Calculated properties

When a free-standing (001) film of 6 cation layers cut from polar orthorhombic (Pca21) ZrO2 (polar axis c, with 1 × (O replaced by N on the positive face and H⁺ added on the negative face) per 27 Å² cell) is calculated with HSE06 on r²SCAN+rVV10 geometries (remark: not checked against measurements; rough, as the bare film leaves this phase), the reaction energy per pair of surface charges added to the bare film, consuming NH₃ and releasing H₂O (negative = favorable) is 2.916 eV.
We ran one-shot HSE06 on r²SCAN+rVV10 orbitals and geometries on a free-standing (011) film of 8 cation layers cut from polar orthorhombic (Pca21) HfO2 (polar axis c, with 1 × (O replaced by N on the positive face and O replaced by F on the negative face) per 37 Å² cell) (remark: not checked against measurements; the bare film is only metastable) and found that its energy change from the bare film (per pair of charges put on the faces, taking up HF and NH3 and giving off H2O, negative if favorable) is -0.112 eV and its shift in bulk-based ionization potential from the bare-slab value (averaged over both surfaces) is 0.19 eV.
We ran r²SCAN+rVV10 on a Pca2_1 Hf₀.₅Zr₀.₅O₂ (011) slab in vacuum (8 cation layers) ([001] polar axis, Hf and Zr on alternating atomic planes, H₂O adsorbed on both surfaces at 5 per 37 Å² each) (remark: this method missed its lab check; includes the effect of the field from its faces' net charge; the bare film is only metastable) and found that its [E(slab + n H₂O) − E(bare slab) − n E(H₂O)]/n is -1.248 eV.